Computed values

SevenNet-0 (machine-learned potential) run on SrAc2S2H4 [#139], neutral Sr antisite on the Ac site, 45-atom cell, from the pure elements finished: defect formation energy = 1.1 eV
HSE06 hybrid DFT run on LaScRhSi2 [#119], neutral vacant Rh site, 25-atom cell, from the pure elements (remark: doubtful: it includes the strain energy of another functional's geometry) finished: defect formation energy = 3.0 eV
DFT-LDA run on Y2Sc3InN6 [#6], neutral In antisite on the Sc site (site 2 of 3), 24-atom cell, from the pure elements (remark: doubtful: it includes the strain energy of another functional's geometry) finished: defect formation energy = 4.5 eV
PET-OMAD-S (machine-learned potential) run on Ba2IrO6 [#225], neutral native Ba interstitial, 72-atom cell, from the pure elements finished: defect formation energy = -4.0 eV
GGA-PBEsol run on Al6As5Sb [#21], neutral vacant Al site (next to 4 As), 24-atom cell, from the pure elements finished: defect formation energy = 3.7 eV
GGA-PBEsol run on NbPtPd4 [#65], neutral Pt antisite on the Nb site, 36-atom cell, from the pure elements finished: defect formation energy = 1.7 eV
r2SCAN meta-GGA run on Co5Si3 [#193], neutral vacant Si site, 32-atom cell, Co-rich (remark: doubtful) finished: defect formation energy = 1.1 eV
PET-OMat-S (machine-learned potential) run on V3S5 [#1], neutral vacant S site (site 2 of 10), 32-atom cell, V-rich finished: defect formation energy = 1.3 eV
r2SCAN meta-GGA run on Ca2Rh4InSb3 [#115], neutral vacant Rh site (site 2 of 3), 30-atom cell, from the pure elements finished: defect formation energy = 1.1 eV
HSE06 hybrid DFT run on K2NaInAs2 [C2/c], neutral In-on-K antisite, 24-atom cell, from the pure elements (remark: doubtful: it includes the strain energy of another functional's geometry) finished: defect formation energy = 1.4 eV
r2SCAN meta-GGA run on Ge3Si [#148], neutral native Ge interstitial, 64-atom cell, Si-rich (remark: doubtful: the cell, or its vacuum, may be too small for this result) finished: defect formation energy = 3.4 eV
MACE-MPA-0 (machine-learned potential) run on K2NaInP2 [#15], neutral vacant K site, 24-atom cell, from the pure elements finished: defect formation energy = 1.0 eV
TM run on Ba3Pt7Sn2 [#12], neutral C interstitial defect, 36-atom cell, from the pure elements (remark: doubtful: it includes the strain energy of another functional's geometry) finished: defect formation energy = 1.5 eV
HSE06 hybrid DFT run on NiNbGe2 [P4/nmm], neutral Nb interstitial, 32-atom cell, from the pure elements (remark: doubtful: it includes the strain energy of another functional's geometry) finished: defect formation energy = 5.0 eV
PET-OMat-S (machine-learned potential) run on LaHfP2 [#166], neutral vacant La site, 28-atom cell, from the pure elements finished: defect formation energy = 3.7 eV
r2SCAN meta-GGA run on YPt2Zn [#123], neutral vacant Zn site, 32-atom cell, from the pure elements (remark: doubtful: it includes the strain energy of another functional's geometry) finished: defect formation energy = 0.8 eV
GGA-PBEsol run on ScZn3InO6 [#160], neutral vacant O site (site 4 of 6), 33-atom cell, from the pure elements finished: defect formation energy = 5.9 eV
HSE06 hybrid DFT run on Hf5TaRu6 [Immm], neutral Ta-on-Hf antisite (site 1 of 3), 24-atom cell, from the pure elements (remark: doubtful: it includes the strain energy of another functional's geometry) finished: defect formation energy = 1.3 eV
r2SCAN meta-GGA run on Rh7Ni [#225], neutral vacant Rh site (next to 2 Ni and 10 Rh), 32-atom cell, Ni-rich finished: defect formation energy = 1.9 eV
AM05 run on PuAl3 [Pm-3m], neutral Pu vacancy, 32-atom cell, Pu-rich (remark: not the ground state; doubtful: it includes the strain energy of another functional's geometry) finished: defect formation energy = 2.8 eV
GGA-PBEsol run on MgRh2Ga4 [#136], neutral vacant Ga site, 28-atom cell, from the pure elements finished: defect formation energy = 1.7 eV
HSE06 hybrid DFT run on Fe7Pt3Ni2 [P2/m], neutral Fe vacancy (site 2 of 5), 24-atom cell, from the pure elements (remark: doubtful: it includes the strain energy of another functional's geometry) finished: defect formation energy = 1.3 eV
MS-PBEl run on MgLaRh4 [F-43m], neutral Rh-on-La antisite, 24-atom cell, from the pure elements (remark: doubtful: it includes the strain energy of another functional's geometry) finished: defect formation energy = 2.8 eV
GGA-PBEsol run on Fr2AgInCl6 [#225], neutral vacant Fr site, 40-atom cell, from the pure elements finished: defect formation energy = 4.6 eV
HSE06 hybrid DFT run on GeAl2O4 [#40], neutral Al antisite on the Ge site, 42-atom cell, from the pure elements finished: defect formation energy = -1.4 eV
BEEF-vdW run on Ta5NbC6 [#164], neutral Ta antisite on the Nb site, 48-atom cell, from the pure elements (remark: doubtful: it includes the strain energy of another functional's geometry) finished: defect formation energy = -0.1 eV
GGA-PBEsol run on CrCo4Ga3 [P4/mmm], neutral Co-on-Cr antisite, 32-atom cell, from the pure elements finished: defect formation energy = 0.4 eV
r2SCAN meta-GGA run on InGa3P3As [#8], neutral vacant P site (site 1 of 4), 32-atom cell, from the pure elements finished: defect formation energy = 4.1 eV
GGA-PBEsol run on Zn3SbI3 [#6], neutral vacant I site (site 3 of 3), 28-atom cell, from the pure elements finished: defect formation energy = 3.4 eV
PET-OMAD-S (machine-learned potential) run on CaGeN [P4/nmm], neutral Ca vacancy, 24-atom cell, from the pure elements finished: defect formation energy = 4.0 eV
r2SCAN meta-GGA run on Au2AgTe4 [#15], neutral N interstitial defect, 28-atom cell, from the pure elements finished: defect formation energy = 2.3 eV
GGA-PBEsol run on La2IrNi4Sb3 [P-4m2], neutral La vacancy, 30-atom cell, from the pure elements finished: defect formation energy = 4.3 eV